Calculated properties

- a regular Si-Si bond near the interface of SiO2 on Si(001) (model 2), 1.9 Å into the Si from interface 1, total charge 0, reaction: Si-Si + HF → Si-F + H-Si: DFT-HSE06 (remark: one path at one site in one model; an end point may not be fully relaxed; not checked against measurements) energy of the transition state relative to the neutral site alone and HF in the gas 1.73 eV, energy of the final state relative to the neutral site alone and HF in the gas -0.74 eV